[PBEsol] full-Heusler MnFe2Si (110), 7.7 Å film (remark: doubtful): net magnetic moment μ = 0.5 μB per atom
[PBEsol] monoclinic La2TaAsO8 (space group Cm, no. 8): lattice parameter a = 14.08 Å, unit cell dimension b = 3.906 Å, c-axis lattice parameter = 5.540 Å, density = 7.217 g/cm3, average distance from each atom to its closest neighbor = 1.968 Å, ∠(a, c) of the conventional cell = 92.62 deg
[MACE-MPA-0 (machine-learned potential)] Hf2Zr4C3N3 (space group C2/m): E_form = -1.3 eV/atom
[r2SCAN] TiAu4 (space group I4/m): DOS within ~0.2 eV of E_F = 0.647 states/eV per atom
[PBEsol] orthorhombic ordered SrIn0.5Al3.5 (space group C222, no. 21): E_form = -0.2 eV/atom
[revPBE+D3] bcc K: DOS within ~0.4 eV of E_F = 0.765 states/eV per atom
[PBEsol] ilmenite-type MnNiO3 (space group R-3, no. 148) (remark: not the ground state; doubtful): net magnetic moment μ = 1.0 μB per atom; vs experiment: saturation moment per atom = 0.14 μB (ilmenite, approximate, per formula unit)
[r2SCAN] rock-salt AlAs (001), 5.2 Å film: workfunction = 5.1 eV
[PBE] rhombohedral BaTiO3 (space group R3m, no. 160): ε_∞ (isotropic average) = 5.516, static refractive index n(0) averaged over directions = 2.349, n_e − n_o = -0.146; vs experiment: BaTiO3 (P4mm): electronic permittivity = 5.76 (approximate, square of visible refractive index 2.4), refractive index = 2.39 (single crystal, wavelength not explicitly stated); BaTiO3 (tetragonal, P4mm): size of the birefringence = 0.055 (single crystal, at 589 nm, 298 K, optically negative, nc < na)
[LDA] rhombohedral GeSb2Te4 (space group R3m, no. 160), isolated sheet, 2 layers (remark: doubtful): workfunction = 5.4 eV
[PBEsol] MoPt2-type VNi2 (010), 3.5 Å film: specific surface energy = 3.2 J m-2
[PBE] Cs2PdHgI3Cl3 (space group Fmm2): electron band mass = 1.13 m_e
[HSE03] BiInO3 (space group R32): calculated largest energy gap near the Fermi level = 2.609 eV, calculated HOMO-LUMO energy gap ΔE_HL = 2.609 eV
[PBEsol] tetragonal ordered PbZr0.5Ti0.5O3 (space group P4mm, no. 99): lattice parameter a = 5.634 Å, c-axis lattice parameter = 4.264 Å, density = 7.968 g/cm3, average distance from each atom to its closest neighbor = 2.038 Å, average distance from Zr to its 6 nearest neighbors = 2.101 Å
[MACE-MPA-0 (machine-learned potential)] Mg3ZnSi4O12 (space group C2): Debye temperature (elastic) = 600.4 K
[PBEsol] high tridymite (SiO2): calculated band gap = 5.5 eV; vs experiment: SiO2 (quartz, P3121): band gap = 9.0 eV (approximate)